compound & symmetry & system & theory & remark & result \\
\hline
cyclopentadienylcobalt dicarbonyl on clean Al(111) & - & adsorbed as the whole molecule, 0.91 per square nanometre & r²SCAN+rVV10 & this method missed its lab check; partly dissociated, with a bond stretched by over 18% & adsorption energy (negative if bound) -1.32 eV \\
Ru & P6$_3$/mmc & B-H pair (interstitial B and interstitial H), pair at 2.33 Å in a cell of 96 lattice sites, bridged by 3 host atoms, 6 Ru in the first shell of B, 6 in that of H & RPBE on rescaled r²SCAN geometries & not checked against measurements & binding energy (positive if they attract) -0.073 eV \\